First-principles data

1. Mg3Zn3Al4N8 in C2: HSE06@PBE theoretical band-gap energy 3.19 eV
2. ordered In₀.₅Ga₀.₅AlO₃ in Cm, No. 8: HSE06@PBE theoretical band-gap energy 4.15 eV